Calculations on the recoil ejection of Hf from the surface of a-HfO2 with an areal OH density of 6.7 nm⁻² (kick along the outward normal to the Hf atom, which has 7 Hf-O bonds to the surface and lies 4.27 Å below the highest atom, 1.19 nm² cell at 0 K, one trajectory after a recoil of 27.55 eV, the departing fragment being the kicked atoms with any ligands that hung on them, less any that have broken away) with r²SCAN molecular dynamics (remark: a learned potential made the glass) yield a rise of the departing fragment (at 221.8 fs) of 6.53 Å and a rise of the departing fragment (at 248.8 fs) of 7.02 Å.